When MAX-phase GaTa₂C (biaxial ε∥ = +1.2%, (0001) plane) is calculated with r2SCAN meta-GGA, the perpendicular strain ε⊥ along the (0001) normal is -1.173 %.